First-principles data

SiO2/Si0.5Ge0.5(001) interface with the Si0.5Ge0.5 strained to Si, Si dangling bond (backed by two Si and one Ge, a model of the Pb1 centre) with added H near the interface, 1.0 angstroms inside the Si0.5Ge0.5 from interface 1
functional: r2SCAN
remark: one site in one model; a lower structure may be missing; the same calculation in HSE06 missed its lab check
binding energy of H relative to an interstitial H 8.4 Å into the Si0.5Ge0.5, EF at the VBM of Si0.5Ge0.5 (positive = bound): 2.48 eV
E_bind(H) w.r.t. H_i 8.4 Å into Si0.5Ge0.5, positive if bound, EF = E_midgap of Si0.5Ge0.5: 2.35 eV
energy gained by moving H from an interstitial site 8.4 Å into Si0.5Ge0.5 to the bound site, EF at the conduction-band edge of Si0.5Ge0.5: 2.03 eV